First-principles data

Within HSE06, V3Au (space group Cmmm) is found to have a D(E) averaged from about 0.2 eV below to about 0.2 eV above E_F of 0.754 states/eV per atom and a mean Fermi speed of 3.238 10⁵ m/s.